Computed values

Task: estimate the r2SCAN+rVV10 result for K single atom on freestanding graphene with a V_6 hole (one C6 ring removed) edged by 6 substitutional O atoms (at its adsorption site) (remark: this method missed its lab check).
Answer: out-of-plane distance from the center plane of the sheet 0.01 angstrom

Q: What does r2SCAN+rVV10 give for one Mo atom on free-standing monolayer 1H-MoSe2 with one Mo vacancy (at the lowest-energy site)?
A: The out-of-plane distance from the center plane of the sheet is 0.00 angstrom, the Q_B(Mo) is 1.08 e, the Mo magnetic moment (Hirshfeld) is 0.00 μ_B, the net magnetic moment (spin) is 0 μ_B and the distance of closest approach between Mo and Se atoms is 2.53 angstrom.